{"formula": "hexagonal gallium mononitride", "case": "Ir interstitial defect, most favourable atomic arrangement for each defect charge", "xc": "r2SCAN meta-GGA", "remark": "not checked against measurements", "lowest principal value of the elastic dipole tensor for q = +3, EF = E_VBM (positive = expansive) [eV]": 10.7, "middle eigenvalue of the elastic dipole tensor, charge state +3, EF at the valence band maximum (positive for lattice expansion) [eV]": 27.1, "P1 in the +3 charge state for EF = Ev (elastic dipole principal values ordered P1 ≥ P2 ≥ P3, positive for dilatation of the crystal) [eV]": 27.1}